Simulation summary

methyl-terminated amorphous SiO2 with residual OH (2.8 Si-CH3 and 1.4 OH per nm²), a model of SiOCH, reaction Ru(tmm)(CO)3 → Ru(tmm)(CO)2* + CO (Ru(tmm)(CO)3 = tricarbonyl(trimethylenemethane)ruthenium) at a full inhibitor layer of 1,3-diisopropylimidazol-2-ylidene (bound by IiPr + H* → C9H17N2*; 0.7 per nm²), cell footprint 1.45 nm² by ωB97M-V//r2SCAN+rVV10 (remark: not checked against measurements; from a constrained structure, not a true saddle; one patch of a glass that a learned potential made; the slab may have a lower form) -> transition-state energy referenced to the reactants at infinite separation 2.00 eV, activation barrier from the adsorbed state 2.60 eV, ΔE_TS, inhibited minus uninhibited surface, each at its best site 0.88 eV
bare Ru(0001) surface, reaction Si(OH)(OtBu)3 → C12H27O4Si* + H* (by O-H scission; Si(OH)(OtBu)3 = tris(tert-butoxy)(hydroxy)silane) at a full inhibitor layer of aniline (bound by aniline → C6H6N* + ½ H2; 1.9 per nm²), less one molecule per cell,, cell footprint 1.57 nm² by rev-vdW-DF2//r2SCAN+rVV10 (remark: not checked against measurements; an unconfirmed saddle) -> transition-state energy referenced to the reactants at infinite separation -1.47 eV, activation barrier from the adsorbed state 0.03 eV, ΔE_TS, inhibited minus uninhibited surface, each at its best site -0.61 eV
Cu(100) with 0.5 ML Cl in fourfold hollows, c(2×2), Mo(CO)6 adsorbed, cell footprint 1.01 nm² by r2SCAN+rVV10 -> d_min(O_molecule–Cl_surface) 3.24 angstrom, adsorbate net charge from Bader analysis -0.02 e
bare Mo(110) surface, dimethylbis(methylcyclopentadienyl)hafnium adsorbed, cell footprint 1.12 nm² by transition-state theory on optB88-vdW//r2SCAN+rVV10 (remark: not checked against measurements; the adsorbed molecule has a nearly broken bond) -> activation energy of non-dissociative desorption at 250 °C (Arrhenius) 2.02 eV, 150 °C rate constant for desorption as the intact molecule, as log10(k/s⁻¹) -4.1, 250 °C rate constant for desorption as the intact molecule, as log10(k/s⁻¹) 0.5, 350 °C rate constant for desorption as the intact molecule, as log10(k/s⁻¹) 3.6, 450 °C rate constant for desorption as the intact molecule, as log10(k/s⁻¹) 5.8
AlN(0001), with NH2 on three in four of the top Al atoms and NH3 on the rest, carrying the product of Ru(PhEt)(Et-chd) → Ru(PhEt)* + Et-chd, H2 adsorbed, cell footprint 1.00 nm² by r2SCAN+rVV10 (remark: includes a rearrangement of the surface; the polar slab has an unscreened field; the precursor's own reaction is doubtful) -> adsorption-induced change in cell dipole moment, positive with the positive end outward 0.06 e Å, ZPVE contribution to the adsorption energy 0.08 eV, harmonic entropy change of adsorption, ΔS_ads(250 °C, 1 bar) -62 J/(mol K)
amorphous HfO2 surface bearing 6.7 OH groups per nm², reaction Si(nPr)Cl3 → Si(nPr)Cl2* + Cl* (Si(nPr)Cl3 = trichloro(propyl)silane), cell footprint 1.19 nm² by rev-vdW-DF2//r2SCAN+rVV10 (remark: r2SCAN+rVV10 missed its lab check on barriers; a lower path may exist; one patch of a glass that a learned potential made; other bonds change too) -> transition-state energy referenced to the reactants at infinite separation -0.28 eV
clean (110) surface of NiAl, reaction BuSH → SH* + C4H9* (BuSH = butanethiol), surface cell area 0.92 nm², p = 10 Pa by transition-state theory on optB88-vdW//r2SCAN+rVV10 (remark: r2SCAN+rVV10 missed its lab check on sticking probabilities; with estimated vibrations) -> log10 k_fwd (k_fwd in s⁻¹, adsorbed reactant) at 250 °C 2.4
bare W(110) surface, reaction Hf(MeCp)2Me(OMe) → Hf(MeCp)2(OMe)* + Me* (Hf(MeCp)2Me(OMe) = methoxo(methyl)bis(methylcyclopentadienyl)hafnium) at a full inhibitor layer of butanethiol (bound by BuSH → C4H9S* + ½ H2; 6.1 per nm²), less one molecule per cell,, cell footprint 1.48 nm² by rev-vdW-DF2//r2SCAN+rVV10 (remark: not checked against measurements; from a constrained structure, not a true saddle; the reference layer relaxed to a lower form) -> transition-state energy referenced to the reactants at infinite separation 5.42 eV, activation barrier from the adsorbed state 6.06 eV, ΔE_TS, inhibited minus uninhibited surface, each at its best site 7.97 eV
TiN(111), with a full layer of O in the places of the next N, and H on one O in three, carrying the product of O-H* + Ru(dmbd)(CO)3 → O-Ru(CO)3(dmbd·H)*, reaction Ru(CO)3(dmbd·H)* + H2 → RuH(CO)3(dmbd·H)* + H* (with that H on an atom that held the fragment), surface cell area 0.93 nm², p = 10 Pa by transition-state theory on r2SCAN+rVV10 (remark: not checked against measurements; includes a rearrangement of the surface; the product can fall back, so it assumes a further step that takes 1 s; with estimated vibrations) -> log₁₀ of the net reaction rate per surface site (s⁻¹) at 150 °C, side reactions ignored -6.2, log₁₀ of the net reaction rate per surface site (s⁻¹) at 250 °C, side reactions ignored -7.0, log₁₀ of the net reaction rate per surface site (s⁻¹) at 350 °C, side reactions ignored -7.6, log₁₀ of the net reaction rate per surface site (s⁻¹) at 450 °C, side reactions ignored -8.0
amorphous Al2O3 with 7.2 OH per nm² after the reaction O-H* + CoCp2 → O-Co(C5H5)* + CpH, H2 adsorbed, cell footprint 1.11 nm² by r2SCAN+rVV10 (remark: includes a rearrangement of the surface; one patch of a glass that a learned potential made; the precursor's own reaction is doubtful; the slab has a lower form) -> d_min(H_molecule–Co_surface) 1.59 angstrom, maximum H-H bond elongation in the molecule upon adsorption 16 %, adsorbate net charge from Bader analysis -0.01 e
amorphous-like RuO2 layer on Ru(0001) with 3.8 surface OH per nm² (modelling Ru's native oxide), inhibitor layer of pyridine (bound by pyridine → pyridine*), 1.57 nm² periodic slab, molecular surface concentration 0.6 nm⁻² by r2SCAN+rVV10 (remark: one patch of a glass that a learned potential made) -> electron work function 4.43 eV
Si0.5Ge0.5(100)-(2×1), with one H on each dimer atom, reaction Ge-H* + B2H6 → Ge-B2H5* + H2, 1.22 nm² cell, gas at 10 Pa by transition-state theory on ωB97M-V//r2SCAN+rVV10 (remark: not checked against measurements; one random arrangement of the alloy; other bonds change too) -> log10 of the desorption rate constant of the gaseous product in s⁻¹ at 250 °C 12.1
clean (100) surface of TiC, reaction MoOCl4 → MoOCl3* + Cl*, surface cell area 1.21 nm², p = 10 Pa by transition-state theory on rev-vdW-DF2//r2SCAN+rVV10 (remark: this method missed its lab check on sticking probabilities) -> Arrhenius activation energy at 250 °C, relative to the adsorbed state 0.62 eV, log10 k_fwd (k_fwd in s⁻¹, adsorbed reactant) at 250 °C 6.9, log10 k_r (reverse reaction, k_r in s⁻¹) at 250 °C 5.5, log10 of the forward rate per site in s⁻¹ at 250 °C, ignoring the reverse reaction 4.2
theta-TaN(0001), NH-terminated, with NH filling all sites of the next N layer, reaction Mo(CO)6 → Mo(CO)5* + CO, surface cell area 0.89 nm², p = 10 Pa by transition-state theory on r2SCAN+rVV10 (remark: this method missed its lab check on sticking probabilities; a structure isn't fully relaxed) -> Arrhenius activation energy at 250 °C, relative to the adsorbed state 1.36 eV, log10 of the prefactor of the reaction from the adsorbed state in s⁻¹ at 250 °C 13.9, log10 k_fwd (k_fwd in s⁻¹, adsorbed reactant) at 250 °C 0.8, decadic logarithm of the reaction probability per incident molecule at 250 °C -12.3
hydroxylated wurtzite ZnO(0001), with 5.6 bridging OH per nm², reaction [C4H9S]* + Hf(NMe2)4 → NMe2* + [C4H9S]Hf(NMe2)3 (Hf(NMe2)4 = tetrakis(dimethylamido)hafnium) at a full inhibitor layer of butanethiol (bound by BuSH + OH* → C4H9S* + H2O; 5.5 per nm²), 1.44 nm² cell, gas at 10 Pa by transition-state theory on rev-vdW-DF2//r2SCAN+rVV10 (remark: not checked against measurements; from a constrained structure, not a true saddle; the final products' energy is unknown; the polar slab has an unscreened field; with estimated vibrations) -> log₁₀ of the net reaction rate per surface site (s⁻¹) at 150 °C, side reactions ignored -89.9, log₁₀ of the net reaction rate per surface site (s⁻¹) at 250 °C, side reactions ignored -74.1, log₁₀ of the net reaction rate per surface site (s⁻¹) at 350 °C, side reactions ignored -63.5
Si(100)-(2×1), with one H on each dimer atom, MoOCl4 adsorbed, 1.18 nm² cell, gas at 10 Pa by transition-state theory on rev-vdW-DF2//r2SCAN+rVV10 (remark: not checked against measurements; an electron probably moves on adsorption) -> log10 θ_eq of the intact molecule at 250 °C, neglecting reactions -6.4